Simulation summary

formula	case	method	remark	result
Cl at the (21-31) TB in hcp Ru	solute concentration at the boundary of 1 atom/0.93 nm²	r²SCAN	not checked against measurements; the host has moments that may be an artifact	segregation energy to the free surface, referenced to a substitutional solute in bulk Ru, without solute migration to another surface site after cleavage (negative favours segregation) -6.16 eV
Ag at the coincidence interface of Ru(0001) with Ta-terminated WC-type TaN(0001)	one solute atom per 1.01 nm², matched at 16:13 surface cells, rotated by 13.9°, TaN strained by 2.2% and 2.2%	r²SCAN	not checked against measurements; an idealized interface, with no sites tried inside the TaN; the host has moments that may be an artifact; the conductor would break within itself first	surface segregation energy, substitutional solute in bulk Ru to the Ru fracture surface, negative if bound -1.76 eV